Simulation summary

Formula & System & Method & Remark & Isotropic hyperfine constant a$_{iso}$ of ¹³⁹La [MHz] & Anisotropic HF constant b of ¹³⁹La (defined by A∥ = a + 2b) [MHz] \\
\hline
hexagonal La$_{2}$O$_{3}$ & nickel incorporated on the lanthanum sublattice ($\mathrm{Ni_{La}}$), charge +1, spin 2, about Cs symmetry, nucleus: La with 7 O at 2.35 to 2.79 Å, 3.93 Å from the atom with the most spin, mean of 2 alike & PBEsol on HSE06 geometries & hardly checked against measurements for such a metal; a lower, rearranged state exists; the isotropic part lacks core polarization & 5.60 & 1.51 \\